First-principles data

NaCl-type AlN with 4.17% Ga and 4.17% Gd substitution on the cation sublattice, cell and ions relaxed to zero stress, single Al44Ga2Gd2N48 SQS cell | r2SCAN+rVV10 (remark: this method missed its lab check) | ΔE vs. wurtzite (B4): 381.6 meV per formula unit